Calculated properties

r²SCAN gives CoAl$_{6}$ (space group Cmcm) a permittivity at 633 nm (ε1) of -14 and a permittivity at 633 nm (ε2) of 38.

r²SCAN predicts that BaRhAs$_{2}$ (space group Cmcm) has a permittivity at 633 nm (ε1) of 1.9 and a permittivity at 633 nm (ε2) of 15.

r2SCAN+rVV10 gives Co$_{2}$AsTe$_{2}$ (space group P6$_{3}$/mmc) a permittivity at 633 nm (ε1) of -1.5 and a permittivity at 633 nm (ε2) of 16.

r²SCAN gives Zr$_{4}$CSb$_{2}$P (space group P$\bar{3}$m1) a permittivity at 633 nm (ε1) of 5.6 and a permittivity at 633 nm (ε2) of 18.

r²SCAN predicts that Ti$_{2}$PdSn (space group P4/mmm) has a permittivity at 633 nm (ε1) of -0.93 and a permittivity at 633 nm (ε2) of 16.

r²SCAN gives Ca$_{8}$Mg$_{2}$In (space group Imm2) a permittivity at 633 nm (ε1) of -7.9 and a permittivity at 633 nm (ε2) of 8.3.

r²SCAN predicts that W$_{4}$Ir$_{5}$Ga (space group P4/mmm) has a permittivity at 633 nm (ε1) of 5.4 and a permittivity at 633 nm (ε2) of 30.

r²SCAN gives ScMoFe$_{4}$ (space group F$\bar{4}$3m) a permittivity at 633 nm (ε1) of -6.5 and a permittivity at 633 nm (ε2) of 36.

r2SCAN+rVV10 predicts that Ba$_{2}$Pd$_{4}$SnBi$_{3}$ (space group P$\bar{4}$m2) has a permittivity at 633 nm (ε1) of -5.8 and a permittivity at 633 nm (ε2) of 7.6.

r²SCAN gives Ba$_{2}$Cu$_{3}$ (space group R$\bar{3}$m) a permittivity at 633 nm (ε1) of -3.1 and a permittivity at 633 nm (ε2) of 8.9.

r²SCAN predicts that PdCuAuIn (space group F-43m) has a permittivity at 633 nm (ε1) of -8.3 and a permittivity at 633 nm (ε2) of 2.2.

r²SCAN gives Mg$_{8}$CuAg$_{2}$ (space group C2/m) a permittivity at 633 nm (ε1) of -26 and a permittivity at 633 nm (ε2) of 18.

r²SCAN predicts that MgIr3B (space group R-3m) has a permittivity at 633 nm (ε1) of -5.4 and a permittivity at 633 nm (ε2) of 20.

r²SCAN gives BaMg4AuZn2 (space group R-3m) a permittivity at 633 nm (ε1) of -11 and a permittivity at 633 nm (ε2) of 25.

r2SCAN+rVV10 predicts that Ag$_{3}$Po$_{2}$Cl$_{2}$ (space group C2/m) has a permittivity at 633 nm (ε1) of 8.2 and a permittivity at 633 nm (ε2) of 7.5.

r2SCAN+rVV10 predicts that SrSnSb (space group P4/nmm) has a permittivity at 633 nm (ε1) of 4.9 and a permittivity at 633 nm (ε2) of 10.